DFT results

As$_{2}$Cs$_{2}$Ga$_{2}$O$_{7}$ [Imm2] | r²SCAN | m*$_{h}$,b 1.4 m_0 | hole mass along the a-axis 12 m_0
CoPt$_{2}$ [I4/mmm] | r²SCAN | unscreened Drude plasma energy 7.00 eV | lowest bare plasma energy over all polarisations 5.52 eV | plasmonic figure of merit −ε′/ε″ at 633 nm 0.68 | solar absorptance α$_{s}$ (opaque) 27 % | visible transmittance T$_{vis}$ at a film thickness of 10 nm 18 % | width of the hyperbolic region 0.00 eV
Ba$_{2}$CuF$_{14}$Fe$_{2}$Mg [C2/c] | r2SCAN+U | modulus of the copper nuclear quadrupole coupling e²Qq/h 122 MHz | highest NQR transition frequency for Cu 63.5 MHz | electric field gradient V$_{zz}$ at Mg 1.25 ×10²¹ V/m² | EFG asymmetry (Mg) 0.31 | modulus of the magnesium nuclear quadrupole coupling e²Qq/h 6.04 MHz | highest NQR transition frequency for Mg 1.78 MHz
Al$_{6}$Ir$_{5}$ [Immm] | r²SCAN | mean atomic volume 14.3 Å3/atom
Cl$_{6}$CoRbRh [C2] | r2SCAN+U+rVV10 | energy above the convex hull 37 meV atom⁻¹ | mass per unit volume 3.15 g/cm^3
Zr4As3P [P-3m1] | r²SCAN | per-atom electron population of the occupied P(3p) states 3.7 | DOS-weighted average of E − E$_{F}$ over occupied P 3p states -4.19 eV
LiPO3 [P21/c] | r²SCAN | mean Bader effective charge Q$_{B}$ of Li 0.91 e | mean Bader effective charge Q$_{B}$ of P 3.87 e | mean Bader effective charge Q$_{B}$ of O -1.60 e
K$_{3}$N$_{6}$NpPa$_{2}$ [C2/m] | r²SCAN | formation energy per atom -1.29 eV/atom